## dissociation of adsorbed CH2C(C)C(CH)CH2 into adsorbed CH2C(C)C(C)CH2 and H on Ru(10-15)
harmonic transition-state theory on rev-vdW-DF2 results
remark: this method missed its lab check on barriers
log10 k_fwd (s⁻¹) at 200 °C: 10.1
log10 k_fwd (s⁻¹) at 300 °C: 10.7
log10 k_fwd (s⁻¹) at 400 °C: 11.1
log10 of the site-normalized backward rate constant in s⁻¹ at unit coverages, 300 °C: 5.5

## dissociation of adsorbed PF2O into adsorbed PFO and F on Mo(110)
harmonic transition-state theory on RPBE//rev-vdW-DF2 results
log10 k_fwd (s⁻¹) at 200 °C: 7.8
log10 k_fwd (s⁻¹) at 300 °C: 8.7
log10 k_fwd (s⁻¹) at 400 °C: 9.4
log10 of the site-normalized backward rate constant in s⁻¹ at unit coverages, 300 °C: 4.0